Calculated properties

DD-PBE0 on HSE06 geometries predicts that the point defect V_{As} in GaAs (q = +2, S = 1/2, approximately C_3v symmetry) (remark: this charge is never the stable one) has a sum of As atomic spin populations of 0.23 electrons and a sum of Ga atomic spin populations of 0.77 electrons.
DD-PBE0 on HSE06 geometries gives the As_{Si}-Mg_{Si} complex in quartz (SiO2) (P3221, #154) (0 charge state, S = 1/2, symmetry close to C1) (remark: HSE06, which gave the structure, may spread the hole too far) a sum of As atomic spin populations of 0.00 electrons, a sum of Mg atomic spin populations of -0.01 electrons, a sum of O atomic spin populations of 1.01 electrons and a sum of Si atomic spin populations of 0.00 electrons.